## AgNi$_2$Sn (space group #225)
DFT-LDA results
electronic density of states near the Fermi level (within about 0.2 eV): 0.547 states/eV per atom
mean carrier speed at the Fermi energy: 6.337 10⁵ m/s

## D03 AlCu$_3$, biaxially strained by +2.4% in the (001) plane
r2SCAN meta-GGA results
electronic density of states near the Fermi level (within about 0.2 eV): 0.254 states/eV per atom
mean carrier speed at the Fermi energy: 12.21 10⁵ m/s
directionally averaged bare plasma frequency: 9.267 eV
ħω_p,ab: 9.310 eV
intraband plasma frequency ω$_p$ (E ∥ c): 9.181 eV
directionally averaged resistivity–mean free path product: 7.147 10⁻¹⁶ Ω m²

## AsNb (space group #194)
DFT (PBE) results
electronic density of states near the Fermi level (within about 0.2 eV): 0.518 states/eV per atom
mean carrier speed at the Fermi energy: 2.501 10⁵ m/s

## NbSi$_4$W (space group #123), lattice parameters set to VWSi$_4$ values
r2SCAN meta-GGA results
electronic density of states near the Fermi level (within about 0.2 eV): 0.203 states/eV per atom
directionally averaged bare plasma frequency: 3.981 eV
ħω_p,ab: 4.521 eV
directionally averaged resistivity–mean free path product: 21.24 10⁻¹⁶ Ω m²
ρλ figure of merit for basal-plane transport: 16.74 10⁻¹⁶ Ω m²
ρ$_0$ × λ (∥ c): 46.01 10⁻¹⁶ Ω m²

## MoNb (space group #67)
revPBE results
electronic density of states near the Fermi level (within about 0.2 eV): 0.639 states/eV per atom
mean carrier speed at the Fermi energy: 6.538 10⁵ m/s

## CNNbV (space group #160)
DFT (PBEsol) results
electronic density of states near the Fermi level (within about 0.2 eV): 0.421 states/eV per atom
mean carrier speed at the Fermi energy: 4.688 10⁵ m/s
directionally averaged bare plasma frequency: 5.197 eV
ħω_p,ab: 5.712 eV
intraband plasma frequency ω$_p$ (E ∥ c): 3.970 eV
directionally averaged resistivity–mean free path product: 9.274 10⁻¹⁶ Ω m²

## C15 ZrZn2 (space group Fd-3m), -3% uniaxial strain along [001]
DFT-LDA results
electronic density of states near the Fermi level (within about 0.2 eV): 1.175 states/eV per atom
strain energy per atom: 7.180 meV per atom
tension-positive uniaxial stress: -5.173 GPa

## NbW$_4$ (space group #166)
r2SCAN meta-GGA results
electronic density of states near the Fermi level (within about 0.2 eV): 0.370 states/eV per atom
G$_H$: 136.0 GPa
aggregate Young's modulus Y (VRH): 352.6 GPa
elastic constant C$_{11}$: 464.4 GPa
elastic constant C$_{12}$: 194.4 GPa
elastic constant C$_{13}$: 207.9 GPa